ordered Zr<sub>0.25</sub>Ti<sub>0.75</sub>O<sub>2</sub> (No. 115), -1.2% biaxial strain parallel to (110) / GFN1-xTB (tight binding) / energy relative to the unstrained cell 1.874 meV/atom / mean in-plane stress, positive in tension -2.329 GPa
ordered Ba<sub>0.5</sub>Ca<sub>0.5</sub>TiO<sub>3</sub> (No. 123), sheared by +1.8% between the [110] and [001] axes / PBE / energy relative to the unstrained cell 0.464 meV/atom / shear stress 1.342 GPa
ordered Mg<sub>0.5</sub>Zn<sub>0.5</sub>F<sub>2</sub> (No. 65), sheared by +1.5% between the [010] and [001] axes / SevenNet-l3i5 (machine-learned potential) / energy relative to the unstrained cell 0.348 meV/atom / shear stress 0.632 GPa
Cu<sub>2</sub>ZnSnS<sub>3</sub>Se (No. 1), uniaxial [010] strain of +2.4% / PET-MAD-S 1.6 (machine-learned potential) / energy relative to the unstrained cell 1.639 meV/atom / uniaxial stress, positive in tension 1.111 GPa
Fe12Pt3Pd (I4/mmm), +2% uniaxial strain along [001], other dimensions held / MACE-MPA-0 (machine-learned potential) / energy relative to the unstrained cell 3.011 meV/atom / uniaxial stress, positive in tension 3.784 GPa
C (R-3m), +1.2% biaxial strain in the (0001) plane / vdW-DF2 / energy relative to the unstrained cell 8.726 meV/atom / mean in-plane stress, positive in tension 12.40 GPa
K2MgH4 (I4/mmm), +2.4% biaxial strain in the (001) plane / SevenNet-0 (machine-learned potential) / energy relative to the unstrained cell 3.225 meV/atom / mean in-plane stress, positive in tension 1.272 GPa
hcp Co (P63/mmc), +2% biaxial strain in the (0001) plane, other dimensions held / MACE-MPA-0 (machine-learned potential) / energy relative to the unstrained cell 11.62 meV/atom / mean in-plane stress, positive in tension 8.012 GPa
ordered Ta<sub>2.5</sub>Nb<sub>0.5</sub>Sb (No. 115), -2% biaxial strain parallel to (001) / PET-OMAD-S (machine-learned potential) / energy relative to the unstrained cell 18.40 meV/atom / mean in-plane stress, positive in tension -8.453 GPa
Co<sub>2</sub>Pd (No. 71), -1.5% biaxial strain parallel to (001) / PBEsol (remark: doubtful) / energy relative to the unstrained cell 6.336 meV/atom
zincospiroffite (Zn<sub>2</sub>Te<sub>3</sub>O<sub>8</sub>), +3% biaxial strain parallel to (001) / PBEsol / energy relative to the unstrained cell 7.442 meV/atom / mean in-plane stress, positive in tension 2.708 GPa
LaAlO3 (Imma), +3.6% biaxial strain in the (001) plane / PBEsol / energy relative to the unstrained cell 33.05 meV/atom / mean in-plane stress, positive in tension 13.00 GPa
HfReS<sub>2</sub>Te<sub>2</sub> (No. 44), +2% biaxial strain parallel to (001) / PET-MAD-S 1.6 (machine-learned potential) / energy relative to the unstrained cell 4.827 meV/atom / mean in-plane stress, positive in tension 1.520 GPa
FeNi<sub>3</sub>B<sub>2</sub> (No. 42), +0.75% biaxial strain parallel to (100) / PET-OMat-S (machine-learned potential) / energy relative to the unstrained cell 1.290 meV/atom / mean in-plane stress, positive in tension 3.057 GPa
ordered HfS<sub>1.2</sub>Se<sub>0.8</sub> (No. 8), -2% biaxial strain parallel to (001) / SevenNet-0+D3(BJ) (machine-learned potential) / energy relative to the unstrained cell 8.086 meV/atom / mean in-plane stress, positive in tension -2.954 GPa
half-Heusler TaFeSb (No. 216), uniaxial [110] strain of -1.5% / PBE / energy relative to the unstrained cell 2.707 meV/atom / uniaxial stress, positive in tension -3.237 GPa
Ti3Nb3Al2C4 (P3m1), +1.5% biaxial strain in the (0001) plane, other dimensions held / PET-OMAD-S (machine-learned potential) / energy relative to the unstrained cell 6.905 meV/atom / mean in-plane stress, positive in tension 5.603 GPa
CdHgTe2 (P-4m2), +2% biaxial strain in the (100) plane / Stillinger-Weber (force field) / energy relative to the unstrained cell 5.867 meV/atom / mean in-plane stress, positive in tension 1.373 GPa
ordered W<sub>0.5</sub>Mo<sub>0.5</sub>N (No. 156), uniaxial [11-20] strain of +2.4% / PET-OMAD-S (machine-learned potential) / energy relative to the unstrained cell 7.125 meV/atom / uniaxial stress, positive in tension 9.696 GPa
NaYF<sub>4</sub> (sodium yttrium tetrafluoride) (No. 166), uniaxial [0001] strain of +1.5% / PET-MAD-S 1.6 (machine-learned potential) / energy relative to the unstrained cell 0.622 meV/atom / uniaxial stress, positive in tension 0.956 GPa
HfSnS4 (P-3m1), -1.2% biaxial strain in the (0001) plane / PBE+D3(BJ) / energy relative to the unstrained cell 3.292 meV/atom / mean in-plane stress, positive in tension -2.022 GPa
AlIn<sub>2</sub>Ga<sub>3</sub>As<sub>6</sub> (No. 8), sheared by +1.2% between the [001] and [010] axes / PBE / energy relative to the unstrained cell 0.385 meV/atom / shear stress 0.425 GPa
Hf3Nb4C3N4 (Cm), -0.5% uniaxial strain along [010] / SevenNet-l3i5 (machine-learned potential) / energy relative to the unstrained cell 0.275 meV/atom / uniaxial stress, positive in tension -1.504 GPa
AgAl<sub>4</sub> (No. 187), +1% biaxial strain parallel to (11-20) / PET-MAD-S 1.6 (machine-learned potential) / energy relative to the unstrained cell 1.294 meV/atom / mean in-plane stress, positive in tension 1.297 GPa